Simulation summary

Calculations on the (11-20) surface of AuCuSnBi [P3m1] (8.9 Å film) with PET-OMat-S (machine-learned potential) yield a γ$_{surf}$ of 0.53 J/m2.
Calculations on orthorhombic intermetallic CoPtNi(010) surface [Imm2] (3.6 Å thin film) with vdW-DF-cx (remark: doubtful: it includes the strain energy of another functional's geometry) yield a γ$_{surf}$ of 2.83 J/m2.
Calculations on the (010) surface of CoAuC2Se2 [Pc] (11.3 Å film) with r²SCAN+rVV10 (remark: doubtful: it includes the strain energy of another functional's geometry) yield a γ$_{surf}$ of 0.46 J/m2.
Calculations on cubic intermetallic Li$_2$AgSn(110) surface [Fm$\bar{3}$m] (9.2 Å thin film) with PBE yield a γ$_{surf}$ of 0.53 J/m2.
Calculations on tetragonal intermetallic NbRu$_2$Al(110) surface [P4/mmm] (11.0 Å thin film) with MACE-MPA-0 (machine-learned potential) yield a γ$_{surf}$ of 2.13 J/m2.
With PBEsol, we obtain for orthorhombic In$_3$NPAs(100) surface [Imm2] (6.0 Å thin film) a γ$_{surf}$ of 0.72 J/m2.
Calculations on the (100) surface of YFe2Si2 [I4/mmm] (3.9 Å film) with PBE (remark: doubtful: it includes the strain energy of another functional's geometry) yield a γ$_{surf}$ of 2.18 J/m2.
Calculations on monoclinic intermetallic PdNi(100) surface [C2/m] (13.0 Å thin film) with MACE-MPA-0 (machine-learned potential) yield a γ$_{surf}$ of 1.56 J/m2.
Calculations on monoclinic SiO$_2$(100) surface [P2$_1$] (4.4 Å thin film) with PET-OMAD-S+D3(BJ) (machine-learned potential) yield a γ$_{surf}$ of 0.69 J/m2. Experimentally, SiO2 (amorphous) has a mean surface energy of 0.259 J/m² (296 K, surface enthalpy, dried precipitated silica gel, heat of solution calorimetry).
Calculations on the (11-20) surface of delafossite CuInO2 [R-3m] (9.9 Å film) with PBE+D3(BJ) (remark: doubtful: it includes the strain energy of another functional's geometry) yield a γ$_{surf}$ of 1.12 J/m2.
With PET-OMat-S (machine-learned potential), we obtain for a (11$\bar{2}$0)-oriented surface of trigonal strontium tin molybdenum oxide (SrSnMoO$_6$) [P312] (8.0 Å thin film) a γ$_{surf}$ of 0.76 J/m2.
Calculations on WC-type MoP(11$\bar{2}$0) surface (6.4 Å thin film) with SevenNet-l3i5 (machine-learned potential) yield a γ$_{surf}$ of 1.74 J/m2.
Calculations on the (11-20) surface of HgSiN2 [P3m1] (6.3 Å film) with LDA (remark: doubtful: it includes the strain energy of another functional's geometry) yield a γ$_{surf}$ of 0.59 J/m2.
Calculations on α-AuTi$_3$(111) surface [Pm$\bar{3}$m] (7.0 Å thin film) with EAM (force field) yield a γ$_{surf}$ of 1.12 J/m2.
Calculations on orthorhombic SrCuO$_2$(001) surface (6.0 Å thin film) with MACE-MPA-0 (machine-learned potential) yield a γ$_{surf}$ of 0.84 J/m2.
Calculations on the (010) surface of CoNiGeSi [Pmc21] (11.6 Å film) with MACE-MPA-0 (machine-learned potential) yield a γ$_{surf}$ of 2.07 J/m2.
Calculations on delafossite CuRhO$_2$(11$\bar{2}$0) surface (9.2 Å thin film) with r²SCAN yield a γ$_{surf}$ of 1.53 J/m2.
With r²SCAN+D3(BJ), we obtain for monoclinic In$_3$AlGa$_2$P$_3$As$_3$(010) surface [Cm] (6.1 Å thin film) (remark: doubtful: it includes the strain energy of another functional's geometry) a γ$_{surf}$ of 0.79 J/m2.
With LDA, we obtain for a (11$\bar{2}$0)-oriented surface of hexagonal zirconium tungsten carbide (ZrWC$_2$) [P$\bar{6}$m2] (4.6 Å thin film) (remark: doubtful: it includes the strain energy of another functional's geometry) a γ$_{surf}$ of 3.76 J/m2.
Calculations on rock salt CaO(110) surface (6.8 Å thin film) with PBE yield a γ$_{surf}$ of 1.40 J/m2. In experiments on CaO (Fm-3m), the mean surface energy is 1.31 J/m² (296 K, total surface energy, heat of solution).
With PBEsol, we obtain for a (001)-oriented surface of stranskiite (CuZn$_2$As$_2$O$_8$) (6.3 Å thin film) a γ$_{surf}$ of 0.26 J/m2.
With PBEsol, we obtain for the (010) surface of Sc3CoC4 [Immm] (6.4 Å film) a γ$_{surf}$ of 2.65 J/m2.
With r²SCAN, we obtain for the (100) surface of Cs2S3 [Cmc21] (11.4 Å film) a γ$_{surf}$ of 0.20 J/m2.
With PET-OMat-S (machine-learned potential), we obtain for NiAs-type NiBi(10$\bar{1}$0) surface (3.6 Å thin film) a γ$_{surf}$ of 0.63 J/m2.